When HgBeSe2 in I-42d is calculated with r2SCAN meta-GGA, the modulus of rigidity (G) is 29.4 GPa, the modulus of elasticity in tension is 76.4 GPa, the Poisson coefficient is 0.30, the D_calc is 6.82 g/cm3, the hydrostatic bulk modulus is 63.1 GPa and the A_U is 0.66.